formula; space group; system; method; remark; result
slab of Ge(111) whose top-layer atoms are each capped with one H; -; etch step (*Ge)SiCl3 + H2O(g) → *GeH + SiCl3(OH)(g) (H2O breaking the last Si-Ge back bond), cell area 1.25 nm²; HSE06-D3(BJ)//r²SCAN+rVV10; r2SCAN+rVV10 missed its lab check on barriers; "Ea (from the adsorbed state) 1.74 eV; transition-state energy relative to the separated reactants 1.55 eV; energy barrier for the back reaction from the adsorbed product complex 2.10 eV; effective activation energy Ea,eff (largest rise from any state to any subsequent state, desorption included) 1.74 eV"
amorphous Ga2O3; -; "O atom (bonded to 3 Ga; 2.50 Å from the defect) at an O vacancy holding one H (charge +1; as H on metal; the missing O was bonded to 3 Ga; nearest metals Ga at 1.7 Å, Ga at 1.9 Å, Ga at 2.8 Å, Ga at 2.9 Å and Ga at 3.2 Å)"; LAK on r²SCAN geometries; "such values missed their lab check; a learned potential made the glass"; ¹⁷O quadrupole coupling constant (C_Q) 5.67 MHz
ZrO2(-111) (monoclinic, clean surface); -; Cl atom (bonded to Ti) of intact adsorbed TiCl4, coverage 0.75 × 10¹⁴ cm⁻²; PBEsol ΔSCF on r²SCAN+rVV10 geometries; not checked against measurements; Cl 2p3/2 core-level shift (CLS) from the line of Cl bound to Ti in gas-phase TiCl4 -1.86 eV
an O vacancy with added H near the interface of amorphous SiO2 on amorphous InGaZnO4 (model 2); -; 6.6 Å into the amorphous InGaZnO4 from interface 1; HISS; "one site in one model; one charge is only metastable; the glass itself may hold the carrier; the passivant doesn't stay bonded at the defect; the defect moves or rebonds away from this site; an unsure charge correction; its depth differs with its charge; the same calculation in HSE06 missed its lab check"; Et − Ev (+3/+1), a-InGaZnO4 4.16 eV
aluminum nitride (AlN); -; substitutional Zn impurity at the Al site next to a substitutional Ca impurity at the Al site, charge 0, spin 1, about C1 symmetry, nucleus: Al with 4 N at 1.86 to 1.90 Å, 1.9 Å from the atom with the most spin, the lower in isotropic coupling's size of 2 such; DFT-HSE06; the isotropic part lacks core polarization; "²⁷Al principal hyperfine constant Aii (smallest in magnitude) -12.4 MHz; ²⁷Al principal hyperfine constant Aii (middle in magnitude) -13.7 MHz; largest-magnitude principal value of the ²⁷Al hyperfine tensor -14.0 MHz"
amorphous In-Ga-Zn oxide (In:Ga:Zn = 2:3:1); -; In atom (bonded to 6 O at 2.14 to 2.56 Å), defect-free, quenched sample 5; DFT-r2SCAN; "such values missed their lab check, which had only other elements; a learned potential made the glass"; "¹¹⁵In quadrupolar coupling constant C_Q 263 MHz; ηQ 0.61"
Cl-covered diamond(100) at 15.8 Cl atoms/nm², starting from the clean (2×1) symmetric-dimer surface; -; 1.01 nm² supercell; r²SCAN+rVV10; "a rebuilt layer, which a real surface needn't reach; from a provisional projection; r2SCAN+rVV10's magnetism here may be an artefact"; "baseline mean ICOHP per surviving C–C back bond, prior to modification, surface C that goes on to bond 1 added Cl -11.30 eV; average back-bond ICOHP to C after surface modification (unbroken bonds, surface C with 1 added Cl) -10.83 eV"
adsorbate-free Co (0001) facet; -; C atom (bonded to 3 H and C) of intact adsorbed EtI, coverage 1.19 × 10¹⁴ cm⁻²; PBEsol ΔSCF on r²SCAN+rVV10 geometries; "not checked against measurements; at best metastable, as a reacted form is lower; the hole is probably overscreened in this small cell"; core-level C 1s binding-energy shift (relative to C bonded to 3 H and C in gaseous EtI, after adding the adsorbate-free surface's work function) -1.07 eV
the reaction Ti(C6H6)2* → Ti(cyclo[CCHCHCHCHCH])(C6H6)* + H* on Si/Ti-terminated Ti5Si3(0001); -; -; optB88-vdW//rev-vdW-DF2; "the same calculation in rev-vdW-DF2 missed its lab check; the program warned about an electronic state"; "activation energy (Ea) relative to the adsorbed reactant state 0.21 eV; transition-state energy relative to the gas-phase reactant -2.30 eV"
V_Ga near the SiO2/GaN interface on the polar faces of GaN; -; GaN (0001) Ga-face against SiO2, interface 1, 5.9 Å into GaN, site bonded to 4 N; TASK; "one site in one model; a broken-symmetry spin state; the same calculation in HSE06 missed its lab check"; defect effective U parameter centered on charge state 0 0.49 eV
a Ga vacancy with added 2 H near the interface of Al2O3 on As-terminated In0.5Ga0.5As(001); -; 5.4 Å into the In0.5Ga0.5As from interface 1, the upper As-terminated (001) face of In0.5Ga0.5As against Al2O3; DFT-HSE06; "one site in one model; the defect moves or rebonds away from this site; not checked against measurements"; E_pass (vs. H2 molecules, EF at In0.5Ga0.5As midgap, exothermic if negative) -0.49 eV
freestanding (100)-oriented HfO2 thin film 6 cation layers thick, cut from the ferroelectric orthorhombic Pca2_1 phase; -; c as the polar axis, unpassivated; one-shot HSE06 on r²SCAN+rVV10 orbitals and geometries; "not checked against measurements; it may have no barrier to the lower form; only metastable"; "surface energy σ (mean of both faces) 1.53 J/m²; E_rel (reference: bulk monoclinic P21/c) 474.3 meV per cation"
α-cristobalite SiO2(101) with 4.9 single silanols per nm²; -; band of the antisymmetric deformation of CH3 bonded to N (12 modes per cell) at the reacting site after the step Zn-O-H* + Hf(NMe2)4 → Zn-O-Hf(NMe2)3* + HNMe2 (earlier: ZnMe2 binds at O-H and loses Me as CH4, then H2O replaces the grafted group's Me with OH, releasing CH4), 1.6 nm² cell; rev-vdW-DF2; "not checked against measurements; the product may have lower forms"; per-cell infrared absorption intensity for light polarized normal to the surface 25 km/mol
one Fe adatom at the triangular-microfaceted B step of the Ru(0001) surface; -; -; transition-state theory on RPBE with PBEsol's prefactor; the same calculation in r2SCAN+rVV10 missed its lab check on barriers; "k_hop,down per path (T = 25 °C) 110 s⁻¹; k_hop,down per path (T = 100 °C) 13000 s⁻¹; k_hop,down per path (T = 250 °C) 3.2e+06 s⁻¹; k_hop,down per path (T = 400 °C) 6.6e+07 s⁻¹"
gas-phase dissociative ionization e⁻ + NbCl4(SMe) → NbCl4 + SMe⁺ (rearranged) + 2 e⁻; -; -; ωB97M-V//ωB97X-D3(BJ); not checked against measurements; thermochemical onset at 0 K 9.74 eV
tetragonal InAlP2; P-4m2; substitutional Er impurity at the Al site, Δμi = 0 for all elements, relative to the elemental phases; DFT-HSE06; "the guest's 4f shell is frozen; not checked against measurements"; "formation energy with the Fermi level at midgap -0.46 eV; favoured charge state with the Fermi energy at the middle of the band gap 0.00 e; E_f(q = 0, EF = E_VBM) -0.46 eV"
HCOOH* → HCOO* + H* on Ir(211) at a MeCp precoverage of 1.6 nm⁻²; -; supercell area of 1.82 nm²; rev-vdW-DF2; this method missed its lab check on clean surfaces' barriers; "activation energy (Ea) relative to the adsorbed reactant state 0.17 eV; reverse reaction barrier with respect to separately adsorbed products 1.40 eV"
clean Sc2O3(111), bixbyite (D5_3) structure; -; reaction Sc* + Ga(CH3)3(g) → [1 Ga in Sc's place]* + Sc(CH3)3(g) at a top Sc atom (originally bonded to 5 O), 1.67 nm² supercell; HSE06-D3(BJ)//r²SCAN+rVV10; not checked against measurements; energy of reaction for the conversion 5.39 eV
amorphous ternary oxide containing gallium and zinc in a mole ratio of 1 to 5; -; O atom (bonded to 1 Ga and 3 Zn at 1.91 to 2.08 Å), pristine structure from quench run 6; HSE06 on r²SCAN geometries; "such values missed their lab check; a learned potential made the glass"; ¹⁷O quadrupole coupling constant (C_Q) -3.46 MHz
transition state of the gas-phase ligand exchange SiH(CH3)2(N(CH3)2) + AlH3 → SiH2(CH3)(N(CH3)2) + AlH2(CH3); -; via the spin-singlet route; ωB97X-D3(BJ); -; "length of the breaking Si–C bond 2.30 Å; bond order (Mayer) of the Si–C bond undergoing cleavage 0.49; length of the breaking Al–H bond 1.65 Å; bond order (Mayer) of the Al–H bond undergoing cleavage 0.48; bond-forming Si···H distance 1.70 Å; MBO of the forming Si–H bond 0.37"
cubic boron nitride (BN); F-43m; substitutional Mg impurity at the B site next to a substitutional C impurity at the N site, charge +1, spin 1/2, about C1 symmetry, nucleus: N with 4 B at 1.55 to 1.57 Å, 2.39 Å from the atom with the most spin; DFT-HSE06; probably depends on the cell's size; Np↑ − Np↓ in the atom's PAW sphere 0.050 electrons
Au; Fm-3m; Zn migration by the vacancy mechanism, path: the lowest for long-range travel, on Au's site, paired with a vacancy of Au; RPBE; "a rival form or path lies close; the same calculation in PBEsol missed its lab check"; "minimum eigenvalue of ΔPij = Pij(saddle) − ⟨Pij(ground state)⟩, averaged over orientations, P being the elastic dipole tensor (positive for expansion) 0.9 eV; middle principal value of the elastic dipole difference between the transition state and the orientational average of the ground state, positive for expansion 1.0 eV; largest eigenvalue of ΔPij = Pij(saddle) − ⟨Pij(ground state)⟩ averaged over orientations (positive for lattice expansion) 4.0 eV"
porous low-k organosilicate glass (SiCOH) with two methyl groups per three Si atoms (simulated as Si27C18O45H54); -; reaction Si-CH3 + H2S → Si-SH + CH4 of one molecule with one Si-CH3 bond, one bond chosen for a low TS, 1.84 Å long, coordination 3 O + 1 C at the attacked Si and 3 H + 1 Si at the leaving C, angles to the bond at that C 111°, 111°, 111°; PBE0-D3(BJ) on r²SCAN+rVV10 geometries; the glass is a bond-switching model; "calculated Eg(Γ) before the molecule arrives 7.77 eV; calculated Γ–Γ gap of the periodic cell at the reactant-complex geometry 6.34 eV; calculated Γ-point band gap of the cell at the transition state 5.60 eV; calculated band gap Eg of the simulation cell (Γ point, product) 6.56 eV"
amorphous ternary oxide containing gallium and zinc in a mole ratio of 1 to 1; -; "Ga atom (neighbours O at 1.81, 1.85 and 1.86 Å; H at 1.80 Å; nearest metal Zn at 2.86 Å; 1.65 Å from the defect) at an O vacancy holding one H (charge 0; as H on metal; the missing O was bonded to 2 Ga and 1 Zn; nearest metals Ga at 1.7 Å, Ga at 1.9 Å, Zn at 2.3 Å, Zn at 3.0 Å and Zn at 3.3 Å)"; LAK on r²SCAN geometries; "a learned potential made the glass; it may ionize in a larger cell; this form is never the stable one in HSE06"; "local s spin magnetization inside the PAW sphere 0.045 electrons; np↑ − np↓ within the atomic PAW sphere 0.049 electrons; l = 2 spin population in the atom's PAW augmentation sphere 0.010 electrons"